Simulation summary

The reaction O-H* + Hf(NMe2)4 → O-Hf(NMe2)3* + HNMe2 (Hf(NMe2)4 = tetrakis(dimethylamido)hafnium) at a full inhibitor layer of aniline (bound by aniline + OH* → C6H6N* + H2O; 2.7 per nm²) on a-TiO2 (4.1 OH/nm²) (10 Pa gas pressure, 1.46 nm² cell) was studied in transition-state theory on optB88-vdW//r²SCAN+rVV10 (remark: not checked against measurements; one patch of a glass that a learned potential made; with estimated vibrations), where its Arrhenius activation energy of the reaction from the adsorbed state (250 °C) equals 1.06 eV, its log10 of the rate constant of the reaction from the adsorbed state in s⁻¹ (250 °C) equals 2.9 and its log10 of the reaction probability per collision (250 °C) equals 0.0.
Within DFT-r2SCAN, an In atom (bonded to 5 O; 3.41 Å from the defect) at interstitial H (charge -1; as H on metal; nearest metals Ga at 1.6 Å, In at 2.7 Å, Ga at 2.7 Å, Ga at 2.9 Å and Zn at 2.9 Å) in amorphous InGaZnO4 of low density (5.24 g/cm³) (remark: not checked against measurements; a learned potential made the glass; usually not the lowest form at this charge; without the cell's charged background, about 0.2 eV higher per unit of positive charge; with the core hole its sign may differ) is found to have an initial-state In 1s binding-energy shift (relative to its element's mean in the defect-free film) of 0.01 eV and an initial-state In 1s binding-energy shift (relative to the same atom without the defect) of -0.13 eV.
A C atom (in CH3; bonded to 3 H, and to 3 Mo of the surface; one of 2 alike) of the adsorbed product of the step AlMe2* → AlMe* + Me* (earlier: AlMe3 monomer dissociates at its bond to Me) on bare Mo(110) (coverage 0.89 per nm²) was studied in RPBE ΔSCF on r²SCAN+rVV10 geometries (remark: its lab check passed, but had no case like this; the product may have lower forms), where its core-level C 1s binding energy (from the Fermi level, calibrated to one measured line) equals 284.23 eV.
Nb3Si (I-4) (r2SCAN structure) was studied in HSE06 + Boltzmann transport with a constant mean free path (remark: not checked against measurements), where its transverse orbital magnetoresistance Δρ/ρ (averaged over three axes, with field times mean free path at 100 T nm) equals 4.5 %, its transverse orbital magnetoresistance Δρ/ρ (averaged over three axes, with field times mean free path at 1000 T nm) equals 100 %, its longitudinal orbital magnetoresistance Δρ/ρ (averaged over three axes, with field times mean free path at 100 T nm) equals 1.5 % and its longitudinal orbital magnetoresistance Δρ/ρ (averaged over three axes, with field times mean free path at 1000 T nm) equals 24 %.
charge-compensated Mg-doped tetragonal Hf0.5Zr0.5O2 (P42/nmc) with Mg on 6.25% of cation sites and vacancies on 3.12% of O sites (0% biaxial strain relative to the polar phase's (001) plane, lowest-energy orientation for this phase, one Hf15Zr15Mg2O62 SQS cell) was studied in r²SCAN+rVV10 (remark: the tetragonal cell is distorted, and is tetragonal only on average), where its effective coordination number of Mg equals 4.9, its mean bond length of Mg equals 2.048 Å, its effective coordination number of Hf equals 6.4, its mean bond length of Hf equals 2.124 Å, its effective coordination number of Zr equals 6.8 and its mean bond length of Zr equals 2.158 Å.
Within rev-vdW-DF2, a lone Cu adatom on pristine Si(100) (asymmetric dimers, p(2×2) periodicity) (adsorption only, no surface reaction) (remark: the same calculation in r2SCAN+rVV10 missed its lab check) is found to have a binding energy against the free atom (positive if bound) of 2.88 eV.
Within DLPNO-CCSD(T)/CBS//B3LYP-D4 plus ωB97M-V/SMD solvation, the breaking of the Si–C bond in SiF3-CH(SiH3)2 (model cluster for SiC or SiCO) by aqueous HF (3 additional explicit water molecules, 1 M etchant, associative pathway, not the lowest path found) (remark: this method missed its lab check) is found to have a Gibbs energy barrier at 25 °C (largest rise from the reactants or any minimum reached first) of 165.7 kJ/mol.
SiF4 adsorbed on amorphous Si3N4 with 4.3 NH2 and 4.3 NH per nm² (coverage 0.86 per nm², reacted: split into SiF3 (on N) and F (on Si), 1 Si-F bond opened) was studied in HSE06-D3//r²SCAN+rVV10 (remark: not checked against measurements; one small patch, and a learned potential made the glass; the surface is metastable, as it has a lower form; other products may be lower), where its reactive adsorption energy from the gas (negative if exothermic) equals -1.21 eV.
gaseous Ga(OEt)3 (name: triethoxogallium) was studied in ωB97M-V//ωB97X-D3(BJ) (remark: not checked against measurements), where its vertical ionization energy equals 9.97 eV, its adiabatic ionization energy equals 9.10 eV, its adiabatic electron affinity equals 0.75 eV and its anion vertical detachment energy equals 2.06 eV.
Within rev-vdW-DF2, SiH3SiH2 on the Ru/Si-terminated CsCl-type RuSi(110) surface (remark: a bond is so stretched that an adsorbate may be little more than its pieces; some starts fell apart, so it may be short-lived) is found to have a net Bader charge on the adsorbate of 0.41 e, a work function change on adsorption (one adsorbate per 0.97 nm²) of -0.01 eV and a highest harmonic wavenumber of the adsorbate of 2121 cm-1.
A surface Ti atom (bonded to 5 N, and to O of the adsorbate; 0.1 Å above the adsorbate-free surface's top heavy atom) beside intact adsorbed NO on bare, unpassivated (100) TiN (adsorbate coverage of 0.86 per nm²) was studied in RPBE ΔSCF on r²SCAN+rVV10 geometries (remark: its lab check passed, but had no case like this), where its core-level Ti 2p3/2 binding-energy shift (relative to the substrate's own line) equals 0.45 eV.
the Rh(111)/Si-terminated 3C-SiC(111) coincidence interface containing Cl (0.75 nm² of interface per solute atom, surface cell ratio 4:3, relative rotation 30°, residual SiC strain 0.7% / 0.7%) was studied in DFT-r2SCAN (remark: not checked against measurements; an idealized interface, with no sites tried inside the SiC; the conductor would break within itself first; includes a transfer of charge that parted faces wouldn't have), where its free-surface segregation energy from a substitutional site in bulk Rh (negative if bound) (solute on the SiC fracture surface) equals -6.11 eV.
Within PBE0-D3(BJ)//ωB97X-D3(BJ), the breakup of a free Li(OAc) molecule into atomic lithium and OAc⁻ on electron capture (remark: not checked against measurements) is found to have a thermochemical threshold energy at 0 K of 1.87 eV.
lutetium and tantalum co-doped o-HfO2 (Pbcn), dopant contents 12.5% Lu and 12.5% Ta of cation sites (zero external stress, random alloy modelled by one Hf24Lu4Ta4O64 SQS) was studied in r²SCAN+rVV10 (remark: not checked against measurements), where its energy relative to the polar Pca21 phase equals 47.6 meV per formula unit.
an O vacancy with 2 neighboring O replaced by 2 N, near the a-Al2O3/a-InGaZnO4 interface (0.7 Å from interface 2 on the amorphous InGaZnO4 side) was studied in DFT-HSE06 (remark: one site in one model; a metastable level; the glass itself may hold the carrier; the defect moves or rebonds away from this site; includes a wider rearrangement of the stack; this method missed its lab check), where its transition level above valence band of amorphous InGaZnO4 (+2/+1) equals 1.77 eV and its transition level above valence band of amorphous InGaZnO4 (+1/0) equals 1.97 eV.
A Zn atom (bonded to 4 O; 3.55 Å from the defect) at an O vacancy (charge +2; the missing O was bonded to 3 In; nearest metals In at 2.1 Å, In at 2.2 Å, In at 2.6 Å, In at 2.7 Å and Zn at 3.6 Å) in a-In–Ga–Zn–O with cation ratio In:Ga:Zn = 3:1:2 was studied in HSE06 on r²SCAN geometries (remark: such values missed their lab check; a learned potential made the glass), where its quadrupole coupling C_Q of ⁶⁷Zn equals 24.9 MHz.